Pm-3m Cu3Au(100) on Cmce Ba2PdF6(100) was studied in r2SCAN+rVV10 with HSE06 band edges (remark: this method failed a lab check: a barrier's change between two metals on one substrate), where its n-type Schottky barrier height equals 1.05 eV and its p-type Schottky barrier height equals 2.98 eV.
Within r2SCAN+rVV10 with HSE06 band edges, P63/mmc Ti(0001) on P-4m2 CdZnTe2(100) [zincblende (110)] (remark: this method failed a lab check: a barrier's change between two metals on one substrate) is found to have an n-type Schottky barrier height of 0.83 eV and a p-type Schottky barrier height of 0.70 eV.
TaIr3 on ZnSe(001) was studied in r2SCAN with HSE06 band edges (remark: this method failed its lab check), where its n-type Schottky barrier height equals 1.86 eV and its p-type Schottky barrier height equals 0.43 eV.
Within r2SCAN with HSE06 band edges, a RuAl/AlSb (110) Schottky junction (remark: this method failed a lab check: a barrier's change between two contacts on one III–V crystal; this method failed a lab check: a barrier's change between two nitrides or other such compounds on Si or Ge) is found to have an n-type Schottky barrier height of 0.73 eV and a p-type Schottky barrier height of 0.84 eV.